Computed values

crystal; case; functional; remark; ΔE_B(Zr 3d) relative to the perfect crystal [eV]
baddeleyite (zirconia); Cu_Zr defect, charge -3, atom: Zr with 7 O at 1.95 to 2.32 Å, 4.1 Å from the defect; PBEsol ΔSCF on r2SCAN geometries; "such values missed their lab check, which had only other elements; less sure, as charge may have moved towards the hole"; -0.87
zircon (ZrSiO4); F_O defect, charge +1, atom: Zr with 7 O at 2.04 to 2.30 Å and 1 F at 2.31 Å, 2.3 Å from the defect; PBEsol ΔSCF on r2SCAN geometries; such values missed their lab check, which had only other elements; 0.51